| compound | case | method | remark | E − EV of amorphous InGaZn4O7 for the vertical +2 → +1 transition [eV] | E_relax after vertical transition (+2 → +1) [eV] | offset ΔQ of the potential energy minima in the configuration coordinate diagram, +2/+1 [amu^½ Å] |
|---|---|---|---|---|---|---|
| interstitial Cl near the interface of amorphous HfO2 on amorphous InGaZn4O7 | 3.2 Å into the amorphous InGaZn4O7 from interface 2, bonded to 3 Hf + 1 In + 1 Zn at charge +3, bonded to 2 Zn at charge -1 | HSE06 | one site in one model; the glass itself may hold the carrier; includes a wider rearrangement of the stack; involves a charge at which the stack's own anions bond to each other; not converged with the cell's size; its depth differs with its charge; this method missed its lab check; includes rebonding | 2.83 | 1.99 | 33.1 |